{"formula": "TiAlO3 (11-20) surface", "sg": "R3c", "case": "7.4 Å thick film", "xc": "DFT-LDA", "average nearest-neighbor distance [Å]": 1.846, "vertical distance between the film's topmost and bottommost nuclei [Å]": 6.617, "shortest nearest-neighbor distance [Å]": 1.772}
{"formula": "Na2LiF3", "sg": "P-3m1", "case": "(10-10) surface, 11.0 Å film", "xc": "GGA-PBE", "average nearest-neighbor distance [Å]": 2.050, "vertical distance between the film's topmost and bottommost nuclei [Å]": 10.02, "shortest nearest-neighbor distance [Å]": 1.814}